| formula | symmetry | system | method | median energy of the optical transitions [eV] |
|---|---|---|---|---|
| SrCuSeF | P4/nmm | -0.75% biaxial strain in the (001) plane | HLE17 | 6.439 |